orthorhombic Sn₃Rb₂O₇ in Pnma, #62 by DFT (r2SCAN) → shear elastic modulus 46 GPa, Young's modulus of elasticity 118 GPa
trigonal ZnCuLaP₂ in P3m1, #156 by DFT (r2SCAN) → shear elastic modulus 40 GPa, Young's modulus of elasticity 104 GPa
orthorhombic VBaKO₄ in Pnma, #62 by r2SCAN+rVV10 → shear elastic modulus 20 GPa, Young's modulus of elasticity 53 GPa
Bi3Ta12WO36 in P1 by DFT (r2SCAN) → shear elastic modulus 72 GPa, Young's modulus of elasticity 173 GPa